Calculations on an In atom (bonded to 5 O; 3.31 Å from the defect) at an O vacancy (charge +2; the missing O was bonded to 2 In and 2 Zn; nearest metals Zn at 2.1 Å, In at 2.2 Å, In at 2.3 Å, Zn at 2.4 Å and Zn at 3.2 Å) in amorphous In-Ga-Zn-O (In:Ga:Zn = 5:1:6) with r2SCAN (remark: not checked against measurements; a learned potential made the glass; without the cell's charged background, about 0.2 eV higher per unit of positive charge; with the core hole its sign may differ) yield an In 1s binding energy shift in the initial-state approximation, relative to the In mean in the pristine film of -0.28 eV and a change in the atom's initial-state In 1s binding energy on introducing the defect of -0.23 eV.
With RPBE on r2SCAN geometries, we obtain for vacancy-mediated migration of K in Al1 Ir1 (space group Pm-3m, #221) (substitutional on the Ir site, paired with V_Ir) (remark: not checked against measurements) a vacancy–solute binding energy, positive for attraction of 0.09 eV.
With PBEsol, we obtain for rock salt AlN with Ca on 16.7% of the cation sites and Ge on 16.7% of the cation sites (stress-free, one quasi-random Al32Ca8Ge8N48 cell) (remark: the same calculation in r2SCAN+rVV10 missed its lab check) a relative energy with respect to the wurtzite phase of 332.4 meV per formula unit.
Calculations on SiH3SiH2 adsorbed on Ni/Si-terminated NiSi(111) precovered with 6.9 Cl per nm² (1.16 nm² cell) with optB88-vdW//rev-vdW-DF2 (remark: the same calculation in rev-vdW-DF2 missed its lab check on clean surfaces) yield a formation energy with SiH4(g) and H2(g) as reference states of -0.58 eV and a weakening of adsorption relative to the clean surface (positive if weaker) of 0.43 eV.
With HSE06-D3(BJ)//r2SCAN+rVV10, we obtain for the reaction Sb(CH3)3(g) → Sb(CH3)2* + CH3* (dissociative adsorption) at the two atoms of one dimer (bare As and bare As) on bare (001) face of GaAs with the β-type centered (4×4) reconstruction (dimer located midway along its block, lateral cell area 1.28 nm²) (remark: not checked against measurements; one fragment hasn't reached its own site; other bonds change too) a reaction energy relative to the separated reactants of -0.01 eV.
With r2SCAN, we obtain for an ordered alloy with tellurium at a site fraction x = 1/8 on the nitrogen sublattice of Al1 N1 (space group P63mc, #186) (B4 parent lattice, cell formula Al8N7Te, cell symmetry P3m1, total charge 0, tensile axis [0001], uniaxial stress conditions) a strain perpendicular to both the pulling direction and [2-1-10] at 1% axial extension of -0.2 %, a strain perpendicular to both the pulling direction and [2-1-10] at 2.5% axial extension of -0.4 %, a strain perpendicular to both the pulling direction and [2-1-10] at 5% axial extension of -0.8 %, a strain perpendicular to both the pulling direction and [2-1-10] at 6.2% axial extension of -0.9 %, a strain perpendicular to both the pulling direction and [2-1-10] at 7.5% axial extension of -1.1 % and a strain perpendicular to both the pulling direction and [2-1-10] at 8.8% axial extension of -1.2 %.
Calculations on the reactant complex of the gas-phase protolysis Ti(CH3O)3Cl + CH3OH → Ti(CH3O)4 + HCl (singlet) with ωB97M-V//ωB97X-D3(BJ) (remark: not checked against measurements) yield a relative enthalpy at 298 K (vs. separated reactants) of -44.4 kJ mol⁻¹.
With r2SCAN+rVV10, we obtain for the reaction Si-O + H2 → Si-H + H-O of one molecule with one Si-O bond in densified amorphous SiO2 (at one 1.65 Å bond picked for a low product, with the attacked Si bonded to 4 O, and the leaving O to 2 Si at an angle of 124° to the bond, with the molecule beside it, before it reacts) (remark: the glass is a bond-switching model) a leaving-group distance d(Si–O_lg) at the attacked Si of 1.66 Å, a Si–H distance (attacked atom to the molecule's attacking atom) of 3.80 Å, a distance between the attacking H of the molecule and the transferred H of 0.74 Å and a distance between the leaving O and the transferred H of 3.03 Å.
Calculations on interstitial Li in As1 In4 P3 (space group P-43m, #215) (ordered alloy) with r2SCAN+rVV10 yield a Bader charge on Li for defect charge state q = +1 of 0.87 e.
With TASK on r2SCAN geometries, we obtain for BP (F-43m) with Mg on 3.12% of the B sites (1.3×10²¹ cm⁻³) (periodic array of neutral dopants, at the undoped r2SCAN lattice, no spin-orbit coupling) (remark: not checked against measurements; the mass is rough, as the band is strongly mixed) a doped-to-undoped band velocity ratio at the Fermi surface, corrected for supercell band folding of 0.83.
Calculations on an As vacancy near the interface of Al2O3 on In-terminated InAs(001) (2.0 Å into the InAs from interface 1, the upper cation-terminated (001) face of InAs against Al2O3, at a site bonded to 4 In) with HSE06 (remark: one site in one model; this method missed its lab check) yield an isotropic In-115 hyperfine coupling constant of the atom with the largest spin density, charge state -2 of 3144.6 MHz.
With transition-state theory on PBEsol with r2SCAN+rVV10's prefactor, we obtain for Zn/Rh(100) (single adatom) (remark: the same calculation in r2SCAN+rVV10 missed its lab check on barriers) a single-path hopping rate in the most favourable direction at 25 °C of 43 s⁻¹, a single-path hopping rate in the most favourable direction at 100 °C of 6800 s⁻¹, a single-path hopping rate in the most favourable direction at 250 °C of 2.2e+06 s⁻¹ and a single-path hopping rate in the most favourable direction at 400 °C of 5.5e+07 s⁻¹.